Calculated properties

Within PBEsol+DMFT, iron palladium [I4_1/amd, no. 141] (-0.5% biaxial strain in the (001) plane) is found to have a calculated band gap of 0.00 eV.
β-beryllium oxide was studied in mBJ, where its calculated minimum vertical band gap equals 9.313 eV. When BeO (P63mc) is measured, the band gap is 10.6 eV.
NiRh2MgC [P4/mmm, no. 123] was studied in DFT (r2SCAN), where its ΔHf equals -0.28 eV atom⁻¹.
HfCoZn [Cmcm] was studied in MACE-MPA-0 (machine-learned potential) (remark: without LO-TO splitting), where its ω_max(Γ) equals 250 cm-1.
Y2Ag2Se3S [Cm] (at 8 GPa) was studied in DFT (r2SCAN), where its V/N equals 22.0 Å3/atom.
Within hybrid DFT (HSE06), RhNi2AgAl4 [P4/mmm] is found to have a calculated band gap of 0.00 eV.
Within HISS, SnMgNa2Se4 [I-4, no. 82] (at 1 GPa) is found to have a calculated band gap of 3.05 eV.
Within DFT-PBEsol, CdNa2Br4 [Cmmm, no. 65] is found to have a ΔHf of -1.39 eV atom⁻¹.
Sr4GeTeI2 [P2/m, no. 10] was studied in DFT (r2SCAN) (remark: doubtful), where its directionally averaged hole effective mass (harmonic mean) equals 0.477 m_e.
Sr3GeO [Pm-3m] (on the lattice of Ca3GeO) was studied in DFT (r2SCAN), where its nearest-neighbor distance averaged over all atoms equals 2.547 Å and its average Sr-site bond length (2 nearest neighbors) equals 2.352 Å.
Within PET-OMat-S (machine-learned potential), TiMoPtNi [Pmmm] is found to have a ΔHf of -0.42 eV atom⁻¹.
Within DFT (r2SCAN), ZnLiBa4 [P4/mmm, no. 123] is found to have a minimum optical phonon frequency ω_min at the Γ point (imaginary modes negative) of 24.79 cm-1.
Within PET-OMat-S (machine-learned potential), Zn3BeS4 [I-42m, no. 121] is found to have a B0 of 75 GPa.
AuKS [Cmcm, no. 63] was studied in GW (G0W0@r2SCAN), where its calculated minimum vertical band gap equals 3.551 eV.
AlNiMo [P-6m2, no. 187] was studied in DFT-PBEsol, where its density equals 7.549 g/cm^3, its nearest-neighbor distance averaged over all atoms equals 2.490 Å, its a equals 4.145 Å, its lattice parameter c equals 2.686 Å and its average Al-site bond length (11 nearest neighbors) equals 2.638 Å.
MoPdNi2Ge2 [P4mm] (-1% uniaxial strain along [001]) was studied in DFT (r2SCAN), where its V/N equals 13.5 Å3/atom.
Sn3Tl3Sr2BaH3 [R3, no. 146] was studied in MACE-MPA-0 (machine-learned potential), where its minimum optical phonon frequency ω_min at the Γ point (imaginary modes negative) equals 36.01 cm-1.
silver thiophosphate [Pmn2_1, no. 31] was studied in DFT-PBEsol, where its minimum optical phonon frequency ω_min at the Γ point (imaginary modes negative) equals 30.18 cm-1.
Mg2Sc3TiC2Sn2 [Fmmm, no. 69] was studied in SevenNet-0 (machine-learned potential), where its B0 equals 110 GPa.
Within DFT-PBEsol, ordered CaS0.5Se0.5 [R3m, no. 160] is found to have a minimum optical phonon frequency ω_min at the Γ point (imaginary modes negative) of 128.8 cm-1, an average κL at room temperature of 5.632 W/(m K), a 300 K lattice thermal conductivity (LTC) transverse to the c axis of 6.097 W/(m K), a c-axis lattice thermal conductivity at room temperature of 4.701 W/(m K) and an average κL at room temperature (isotopically pure) of 5.845 W/(m K).
Within r2SCAN+rVV10, FePSe [Pmn21] is found to have a V/N of 14.7 Å3/atom.
Sn5GeSi3C3 [P31m, no. 157] was studied in DFT-PBEsol, where its empirically predicted hardness HV equals 5.517 GPa, its longitudinal sound velocity vl (polycrystalline) equals 4.887 km s⁻¹, its transverse sound velocity vt of the polycrystalline aggregate equals 2.607 km s⁻¹ and its Debye temperature from elastic wave velocities equals 318.1 K.
SiH [R-3m, no. 166] was studied in CAM-B3LYP, where its calculated minimum vertical band gap equals 5.979 eV.
Co4IrSc [F-43m, no. 216] was studied in DFT-PBEsol, where its minimum optical phonon frequency ω_min at the Γ point (imaginary modes negative) equals 112.9 cm-1.